- methylated amorphous SiO2 (a model of SiOCH), with 2.8 Si-CH3 and 1.4 OH per nm², reaction O-H* + SiPh(OMe)3 → O-SiPh(OMe)2* + MeOH (SiPh(OMe)3 = trimethoxy(phenyl)silane), 1.45 nm² cell: rev-vdW-DF2//r2SCAN+rVV10 (remark: r2SCAN+rVV10 missed its lab check on barriers; one patch of a glass that a learned potential made; the slab may have a lower form) ΔE‡ (from the adsorbed state) 1.28 eV, TS energy relative to separated reactants 0.24 eV
- chlorine-covered silicon (110) surface, reaction GeCl2(g) + Cl* → GeCl3* (insertion in a surface bond) at a surface Si atom, surface cell area 1.25 nm²: HSE06-D3(BJ)//r2SCAN+rVV10 with a CCSD(T) cluster correction (remark: not checked against measurements; includes the strain of a crowded layer) transition-state energy relative to the adsorbed state 2.22 eV, transition state energy with respect to the isolated reactants 1.79 eV, energy barrier of the reverse step 1.40 eV, overall energy barrier (largest rise from any state to a later one) 2.22 eV